DFT results

Crystal, Space group, Case, Theory, Remark, Result, experimental value
UBN, Cmcm, "(100) surface, 5.3 Å film", r²SCAN, -, density of states within about 0.2 eV of the Fermi level 1.428 states/eV per atom, -
BaMgSi, Pnma, "(010) surface, 9.5 Å film", PBEsol+D3, -, ionization energy 2.5 eV, -
Sc2MoO6, "P42/mnm, #136", "neutral v(Sc), cell size N_atoms = 36", DD-r2SCANH, doubtful, calculated widest gap near the Fermi level 2.410 eV, -
InGeS3, -, two-dimensional structure, DFT-LDA, -, electron affinity 4.9 eV, -
WSnS4, "Pmmn, #59", "two-dimensional structure, 4-layer", r2SCAN+rVV10, -, mean distance to the nearest neighbour 2.444 Å; height between the outermost atoms 21.04 Å; mean spacing of the layers 5.979 Å, -
(11-20)-oriented V4AuC2S surface, "P-6m2, #187", 6.0-Å-thick slab, r²SCAN, -, mean distance to the nearest neighbour 2.091 Å; distance between the film's outermost nuclei 5.514 Å; shortest distance between two atoms 1.899 Å, -
layered perovskite distrontium ruthenate, "I4/mmm, #139", "P(Ru), 1 out of 5", TM, "doubtful: the average over energy may be far from the value at the Fermi level itself, and can even change the other way", density of states within about 0.4 eV of the Fermi level 0.383 states/eV per atom, -
Pb4SnS4Se, "C2, #5", "Sb(Sn), 1 out of 5", SCAN+rVV10, doubtful: it includes the strain energy of another functional's geometry, substitution energy 0.8 eV, -
EuPdP, "P63/mmc, #194", -, GGA-PBEsol, -, density of states within about 0.2 eV of the Fermi level 1.976 states/eV per atom; spin polarisation near the Fermi level 88.54 %; largest spin moment on one atom 6.609 μB, -
TiNbWAl9, "Cm, #8", "Hf(Nb), 1 out of 5", PET-OMat-S (machine-learned potential), -, substitution energy 0.3 eV, -
Mn2Co2SiGe, P-6m2, "(11-20) surface, 7.9 Å film", GGA-PBEsol, -, density of states within about 0.2 eV of the Fermi level 0.884 states/eV per atom; spin polarisation near the Fermi level -6.58 %; largest spin moment on one atom 2.567 μB, -
MoIr4Cu3Al4, "C2, #5", -, GGA-PBEsol, -, formation energy -0.3 eV per atom, -
(001)-oriented IrRh2 surface, "I41/amd, #141", 22.8-Å-thick slab, optB88-vdW, -, work function 5.2 eV, -
SrSnS3, "R-3, #148", "vanadium dopant on a Sn site, 1 out of 6", GGA-PBEsol, -, substitution energy -0.8 eV, -
(001)-oriented bct tin surface, "I4/mmm, #139", 6.7-Å-thick slab, WC, -, work function 4.0 eV, Sn (I41/amd): work function 4.4 eV (clean surface in vacuum)
Ca2AlGaO5, P1, -, HSE, -, calculated band gap 4.7 eV, -